Simulation summary

chalcopyrite silver aluminum disulfide in I-42d, tin replacing aluminum (SnAl) by the study of a defect in HSE06 (with r²SCAN's lattice and size correction) => E_C − E_D for Sn (HSE06) 1.05 eV, HSE06 acceptor ionisation energy of the defect, measured from the top of the valence band 2.33 eV, HSE06 depth of the defect's deepest level from the nearer band edge 1.05 eV
PdAl(210) in P213 by r²SCAN => surface energy γ 1.83 J m-2
Sb2AsSe in Cm by r²SCAN+D4 => B_0 41 GPa
CdBeTe2 in P41212 by HSE => hole Fermi surface complexity factor (HSE06) 0.8, smallest principal hole effective mass (HSE06) 0.51 m₀, largest principal hole effective mass (HSE06) 0.87 m₀, minimum same-k energy spacing between the topmost valence band and the next near the valence band maximum in HSE06 0.08 eV, assured valence-band Fermi surface complexity factor N_v*K* from HSE06 0.8, assured hole density-of-states effective mass (HSE06) 0.53 m₀
germanium diselenide in Fd-3m by r²SCAN+rVV10 => net magnetic moment μ 0.00 μB per atom
Fe13Cu2Si4(010) in Cmcm by RPBE (remark: on (010), next to Cu and Fe) => dissociative chemisorption energy of H2 with fragments on neighbouring sites at the RPBE level 0.10 eV
PbMg2Zn7SnTeO16 in C2221, Li on Zn's site by the study of a defect (r²SCAN, against HSE06's band edges, with one trapped carrier's self-interaction removed) => formation energy of the defect with the Fermi level at mid-gap, under growth conditions that favour it 0.63 eV
BaLu2Se4 in Pnma by DD-RSH-CAM with spin-orbit coupling => calculated E_gap 2.40 eV
IrPt in R-3m by r²SCAN => ΔH_f 0.09 eV per atom
disilver trioxide(110) in Fdd2 by r²SCAN => H2O adsorption energy with the functional used in this calculation -1.03 eV
Sr7Cu24PtO32 in Cmm2 by r²SCAN+U => calculated E_gap 1.31 eV
Hf3Os2AuHg in Cmmm by revTPSS => ΔH_f -0.48 eV per atom
Ba2YCu2Si2 in R-3m by r²SCAN+rVV10 => ΔH_f -0.49 eV per atom
HfNi4Pt in F-43m by r²SCAN => average energy of a set of vacancies 1.73 eV
lead hafnate in R3c by r²SCAN => net magnetic moment μ 0.00 μB per atom
Mg23HgN16 in P1, (1-10) surface by r²SCAN => surface energy γ 1.53 J m-2